Mg₂GeSe₄ (space group Fd3̄m), -0.75% biaxial strain in the (001) plane / DFT-HSE06 / atomic volume: 22.7 Å³ per atom